Simulation summary

1. gaseous ReO2Cl2, name: dichlorodioxorhenium: G0W0@ωB97X-D3(BJ)//ωB97X-D3(BJ) (remark: not checked against measurements) binding energy of occupied level 1 (counted from the highest, with levels of like energy grouped) 9.3 eV, binding energy of occupied level 2 (counted from the highest, with levels of like energy grouped) 12.0 eV, binding energy of occupied level 3 (counted from the highest, with levels of like energy grouped) 12.4 eV, binding energy of occupied level 4 (counted from the highest, with levels of like energy grouped) 12.6 eV, binding energy of occupied level 5 (counted from the highest, with levels of like energy grouped) 13.1 eV, binding energy of occupied level 6 (counted from the highest, with levels of like energy grouped) 13.1 eV
2. gaseous Nb(NtBu)Br, name: bromo(tert-butylimido)niobium: G0W0@ωB97X-D3(BJ)//ωB97X-D3(BJ) (remark: not checked against measurements) binding energy of occupied level 1 (counted from the highest, with levels of like energy grouped) 7.2 eV, binding energy of occupied level 2 (counted from the highest, with levels of like energy grouped) 7.3 eV, binding energy of occupied level 3 (counted from the highest, with levels of like energy grouped) 9.5 eV, binding energy of occupied level 4 (counted from the highest, with levels of like energy grouped) 9.7 eV, binding energy of occupied level 5 (counted from the highest, with levels of like energy grouped) 10.4 eV, binding energy of occupied level 6 (counted from the highest, with levels of like energy grouped) 10.5 eV